hydroxylated monoclinic HfO2(-111) with 2.3 terminal and 2.3 bridging OH/nm², reaction O-Hf(OtBu)3* + H2O → O-Hf(OH)(OtBu)2* + tBuOH (co-reactant's ligand exchange; following O-H* + Hf(OtBu)4 → O-Hf(OtBu)3* + tBuOH; the grafted Hf is bonded to two O of the surface), slab model with a 1.31 nm² lateral cell
functional: r2SCAN+rVV10
remark: this method missed its lab check on barriers; a higher saddle may lie on the way; the barrier may be largely the molecule's release from another site; the saddle may be that of another motion
energy barrier measured from the adsorbed state: 1.42 eV
transition-state energy relative to the separated reactants: 0.05 eV
energy barrier of the reverse surface reaction, from adsorbed products: 1.55 eV

CH3F adsorbed on Si-terminated HfSi(210) (axes b < c < a)
functional: optB88-vdW//rev-vdW-DF2
remark: the same calculation in rev-vdW-DF2 missed its lab check
energy of adsorption (negative = exothermic): -0.66 eV
ΔE_form with CH4, HF and H2 gases as the energy reference: 0.41 eV

Si at the Σ11 (332)[1-10] symmetric tilt grain boundary in fcc Cu, one solute atom per 1.20 nm²
functional: DFT (r2SCAN)
remark: not checked against measurements
E_seg^FS (substitutional site in bulk Cu → most stable site on either fracture surface, negative = bound): -0.46 eV

Al in Fm-3m, randomly placed Ni atoms on Al sites, 2.9 per 100 lattice sites
functional: DFT-PBEsol
typical spacing from one nickel atom to the closest other nickel atom: 4.31 Å
typical interatomic distance from nickel to the closest aluminum atom: 2.68 Å
typical spacing from one aluminum atom to the closest other aluminum atom: 2.80 Å

Si-I, nearest-neighbor Sn_Si–Au_Si pair, charge +1, spin 1, about C3v symmetry, nucleus: Au with 3 Si at 2.42 Å and 1 Sn at 2.70 Å, part of the defect and with the most spin
functional: r2SCAN on HSE06 geometries
remark: the ground state is unsure
net unpaired spin inside the atomic Voronoi polyhedron: 0.292 electrons

wurtzite AlN in P63mc, Ca on Al's site next to Li on Al's site, in its lowest form at each charge
functional: hybrid DFT (HSE06)
remark: not checked against measurements
lowest principal elastic dipole moment at charge 0 (positive sign: defect expands the lattice): 8.4 eV
intermediate eigenvalue of the elastic dipole tensor in charge state 0 (positive for lattice expansion): 19.3 eV
largest eigenvalue of the defect force-dipole tensor at charge 0 (positive when the defect expands the lattice): 27.3 eV

amorphous oxide of In and Ga in the atomic ratio 3:1, O atom (bonded to 1 In and 2 Ga; 2.85 Å from the defect) at an O vacancy holding two H (charge +2; as one H on metal and a hydroxyl; the missing O was bonded to 2 In and 2 Ga; nearest metals Ga at 1.8 Å, In at 2.4 Å, Ga at 2.4 Å, In at 2.4 Å and Ga at 3.4 Å)
functional: LAK on r2SCAN geometries
remark: such values missed their lab check; a learned potential made the glass
C_Q(¹⁷O): 3.13 MHz

beta-Si3N4 in P63/m, O on N's site next to a vacancy of N, on the N site with 3 Si neighbours at a mean 1.73 Å and the N site with 3 Si neighbours at a mean 1.74 Å, net spin 0 μB at charge +2 and 1 μB at charge +1, in a metastable form at charge +2
functional: hybrid DFT (HSE06)
remark: one charge is never the lowest (negative U); the pair isn't bound at some charges; such values missed their lab check
Franck–Condon shift dFC in charge state +2, from the geometry of charge state +1: 1.42 eV
Huang–Rhys factor for lattice relaxation after the charge-state change +1 → +2, evaluated in charge state +2: 35
effective vibrational energy ħΩ of the charge +2 state along the +2/+1 configuration coordinate: 36 meV
Franck–Condon shift dFC in charge state +1, from the geometry of charge state +2: 1.77 eV
Huang–Rhys factor for lattice relaxation after the charge-state change +2 → +1, evaluated in charge state +1: 38
effective vibrational energy ħΩ of the charge +1 state along the +2/+1 configuration coordinate: 43 meV

amorphous In-Ga oxide (In:Ga = 2:1), O atom (bonded to 3 In and 1 Ga at 1.86 to 2.32 Å), defect-free, quenched sample 8
functional: r2SCAN with semicore states
remark: such values missed their lab check; a learned potential made the glass
C_Q(¹⁷O): -3.51 MHz

PtSi in Pnma, cleavage on the (101) plane, MnP-type structure, axes b < a < c, cut between atomic planes 0.78 Å apart, with Si outermost on both sides
functional: DFT (r2SCAN)
remark: in r2SCAN the structure is unstable, or nearly so, even before it's strained
cohesive stress at a rigid separation of 1.05 Å: 17.5 GPa
cohesive stress at a rigid separation of 1.4 Å: 8.30 GPa
cohesive stress at a rigid separation of 1.9 Å: 3.42 GPa
cohesive stress at a rigid separation of 2.6 Å: 1.37 GPa
cohesive stress at a rigid separation of 3.6 Å: 0.47 GPa

ordered Ga0.5Al0.5Sb in P-4m2, Mg_i, ordered compound, μi set to the pure elements
functional: hybrid DFT (HSE06)
remark: a lower state may be missing; not checked against measurements
energy of formation for net charge +2 with the electron chemical potential at the VBM: 0.07 eV

amorphous indium gallium zinc oxide with an atomic ratio of In:Ga:Zn = 1:4:1, Ga atom (neighbours O at 1.84, 1.85 and 1.86 Å; H at 1.67 Å; nearest metal Zn at 2.94 Å; 1.67 Å from the defect) at an O vacancy holding one H (charge +1; as H on metal; the missing O was bonded to 3 Ga; nearest metals Ga at 1.7 Å, Ga at 1.9 Å, Ga at 2.4 Å, Ga at 3.6 Å and Ga at 3.8 Å)
functional: HSE06 ΔSCF on r2SCAN geometries
remark: not checked against measurements; a learned potential made the glass; without the cell's charged background, about 0.2 eV higher per unit of positive charge
Ga 2p chemical shift in binding energy, referenced to the average of all Ga sites in the defect-free film: 0.38 eV

amorphous indium gallium zinc oxide with an atomic ratio of In:Ga:Zn = 5:1:3, O atom (bonded to 3 In and 1 Zn; 3.70 Å from the defect) at interstitial H (charge +1; as a hydroxyl; nearest metals In at 2.5 Å, In at 2.6 Å, Zn at 2.6 Å, In at 2.7 Å and Zn at 2.7 Å)
functional: DFT (r2SCAN)
remark: such values missed their lab check; a learned potential made the glass
C_Q(¹⁷O): 1.84 MHz
EFG asymmetry parameter η: 0.70

reaction AlCl3* → AlCl2* + Cl* on Al-terminated θ-CuAl2(001) precovered with 2.2 hfac per nm², 1.83 nm² cell, hfac: hexafluoroacetylacetonate
functional: r2SCAN+rVV10//rev-vdW-DF2
remark: the same calculation in rev-vdW-DF2 missed its lab check on clean surfaces' barriers; the surface itself rearranges; counts from the reactant's rearranged layer; the search may have missed a lower arrangement of the layer; the clean surface's cell may differ in width
transition-state destabilisation relative to the clean surface, both energies referenced to the gas (positive = less stable): 0.56 eV

gas-phase dissociative electron attachment e⁻ + Mg(OH)(hfac) → Mg(OH)⁻ + hfac, hfac: hexafluoroacetylacetonato
functional: ωB97M-V//ωB97X-D3(BJ)
remark: not checked against measurements
reaction threshold energy from thermochemistry at 0 K: 4.22 eV

interstitial hydrogen near the interface between amorphous Al2O3 and the underlying amorphous SiO2, distance to interface 1 = 1.5 Å, in a-Al2O3, CN(O) = 1 at q = +1, CN(Al) = 2 at q = -1
functional: DFT (r2SCAN)
remark: one site in one model; shallow levels aren't counted; its depth differs with its charge
stable charge state at the a-Al2O3 VBM: 1 e
q at EF = E_CBM of amorphous Al2O3: -1 e

reaction 1/2 [RhCl(CO)2]2(g) + 1/4 [AlH(CH3)2]2(g) → Rh(s) + 1/2 Al(CH3)Cl2(g) + 2 CO(g) + 1/2 CH4(g)
functional: rev-vdW-DF2
remark: this method missed its lab check, putting depositions too far uphill
electronic reaction energy ΔEr: 0.39 eV

amorphous indium gallium zinc oxide with an atomic ratio of In:Ga:Zn = 3:1:2, In atom (bonded to 6 O; 2.49 Å from the defect) at interstitial H (charge +1; as a hydroxyl; nearest metals In at 2.5 Å, Ga at 2.5 Å, In at 2.6 Å, In at 2.7 Å and Zn at 2.8 Å)
functional: DFT (r2SCAN)
remark: such values missed their lab check, which had only other elements; a learned potential made the glass
¹¹⁵In quadrupole coupling C_Q (eQV_zz/h): -191 MHz
EFG asymmetry parameter η: 0.80

ligand-exchange pathway from MoOCl3 + SiH2Cl2 to MoH(O)Cl2 + SiHCl3 in the gas phase
functional: PW6B95-D3(BJ)//ωB97X-D3(BJ)
remark: not checked against measurements
activation enthalpy at 298 K relative to the separated reactants on the doublet surface: 41.1 kJ/mol

amorphous indium gallium zinc oxide with an atomic ratio of In:Ga:Zn = 4:1:1, H atom (neighbours Ga at 1.72 Å (which has 2 O), In at 2.07 Å (5 O), In at 2.34 Å (5 O); nearest O at 2.58 and 2.86 Å) at an O vacancy holding one H (charge 0; as H on metal; the missing O was bonded to 3 In; nearest metals Ga at 2.0 Å, In at 2.3 Å, In at 2.3 Å, In at 2.6 Å and In at 3.7 Å)
functional: HSE06 on r2SCAN geometries
remark: a learned potential made the glass; the structure isn't a minimum in HSE06; it may ionize in a larger cell; this form is never the stable one in HSE06
s-orbital spin population in the atom's PAW sphere: 0.023 electrons

wurtzite GaN, nearest-neighbor In_Ga–Ca_Ga pair, charge +1, spin 1, about Cs symmetry, nucleus: N with 4 Ga at 1.93 to 1.95 Å, 2.89 Å from the atom with the most spin, mean of 2 alike
functional: PBEsol on HSE06 geometries
isotropic hyperfine parameter A_iso of ¹⁴N: 0.80 MHz
¹⁴N anisotropic hyperfine constant b (A∥ = a + 2b): 1.31 MHz
¹⁴N NQCC: 0.31 MHz
net unpaired spin inside the atomic Voronoi polyhedron: 0.058 electrons

bond-breaking step that turns adsorbed CH2CH into adsorbed CH2C plus hydrogen adatom on Hf/N-terminated HfN(100)
functional: r2SCAN+rVV10//rev-vdW-DF2
remark: the same calculation in rev-vdW-DF2 missed its lab check
forward barrier Ea,fwd, referenced to the adsorbed reactant: 1.20 eV

ZrO2 in the antipolar Pbca structure, dual-substituted on the cation sublattice with 3.12% Y and 3.12% V, zero stress, one Zr30YVO64 special quasirandom structure (SQS)
functional: DFT (LDA)
remark: not checked against measurements
theoretical band gap (counting any defect levels): 1.82 eV

MoH2Cp2 adsorbed on Mo(110)
functional: rev-vdW-DF2
remark: an adsorbate's ring lies on the surface, and has nearly left its metal; some starts fell apart, so it may be short-lived
vibrational zero-point energy change accompanying adsorption: -0.2 eV
net atoms-in-molecules (AIM) charge of the adsorbate: -1.45 e